Ta₂VSnSe₈ (P3m1, no. 156), -3% uniaxial deformation along [112̄0], cell otherwise fixed by r²SCAN+rVV10 → mean NN distance 2.582 angstrom, minimum distance from Sn to its nearest neighbors 2.629 angstrom, longest center-to-vertex distance in the Sn coordination polyhedron 2.645 angstrom
VSe2 (R3m) by LDA → magnetic moment 0.1 μ_B/atom
brownmillerite-type Sr₂In₂O₅, (100)-plane biaxial strain: +1.6%, cell clamped out of plane by r2SCAN → E_strained − E_unstrained 5.452 meV/atom, mean in-plane stress σ_∥ (positive = tensile) 3.691 GPa
NbMn₃Ga₂C₂ (P3m1, no. 156), AFM, alternating (112̄0) planes by SOGGA → magnetic moment 0.0 μ_B/atom
Ba2LiAuIn4 (Amm2) by HSE06 → average DOS within approximately ±0.2 eV of the Fermi level 0.384 states/eV per atom
CaLaSeS (P4mm) by PBEsol → average DOS within approximately ±0.2 eV of the Fermi level 0.321 states/eV per atom, G_Hill 39.02 GPa, Hill Young's modulus E_H 98.69 GPa, C11 118.3 GPa, C12 72.44 GPa, C13 19.97 GPa
HfVPd₁₀ (C2/m, no. 12) by PBEsol → average DOS within approximately ±0.4 eV of the Fermi level 0.831 states/eV per atom, spin polarization P close to the Fermi level 17.30 %, maximum atom-resolved spin moment 0.738 μB
NiZn2O4 (Imma), -0.75% biaxial strain in the (010) plane by r2SCAN → longest center-to-vertex distance in the Ni coordination polyhedron 1.922 angstrom, lattice strain Δd/d_0 of the (010) planes 0.607 %
Nb₄Al₃ (I4/mmm, no. 139), (001)-plane biaxial strain: +3%, cell clamped out of plane by r2SCAN → mean NN distance 2.845 angstrom, minimum distance from Nb to its nearest neighbors 2.828 angstrom, longest center-to-vertex distance in the Nb coordination polyhedron 3.534 angstrom
TaFeGa5 (P4/mmm), -2.25% biaxial strain in the (001) plane by r2SCAN → E_strained − E_unstrained 9.738 meV/atom, mean in-plane stress σ_∥ (positive = tensile) -4.853 GPa
Ta₄CoW₅ (P4/mmm, no. 123) by PET-OMat-S (machine-learned potential) → formation energy per atom 0.0 eV/atom
double perovskite Sr₂CrTaO₆, AFM, alternating (111) planes by PBEsol → magnetic moment 0.0 μ_B/atom